Within HSE06 with spin–orbit coupling, Ca$_{6}$Si$_{2}$O (space group Fm-3m) is found to have an equilibrium electron-hole pair density of the undoped crystal at 600 K of 9.8e+16 per cm³ and an equilibrium electron-hole pair density of the undoped crystal at 900 K of 2.1e+18 per cm³.
Ir$_{2}$LaGe$_{2}$ (space group P4/nmm) was studied in r2SCAN, where its percent change in lattice parameter a per 1% change in volume equals 0.34 and its percent c-axis strain at 1% volumetric strain equals 0.31.
L12 SnPd$_{3}$ (temp. 300 K) was studied in r2SCAN (remark: metallic, and in good metals electrons carry most of the heat; the lattice part leaves out scattering by electrons, so may be too high), where its lattice contribution to the thermal conductivity equals 3.6 W/m·K, its isotopically pure κ$_{ph}$ equals 3.6 W/m·K, its κ$_{lat}$ (grain size 100 nm) equals 3.1 W/m·K, its phonon thermal diffusivity equals 1.4 mm²/s, its volumetric heat capacity at constant volume equals 2.50 MJ/(m³ K) and its heat-capacity-weighted anharmonic linewidth (% of frequency) equals 3.8.
ferroelectric orthorhombic hafnium dioxide (temp. 300 K) was studied in r2SCAN, where its percentage ratio of third-order to harmonic forces under classical thermal sampling equals 12, its 4ph percentage of the scattering rate of heat-carrying modes equals 3 and its tunnelling contribution as a percentage of thermal conductivity equals 3.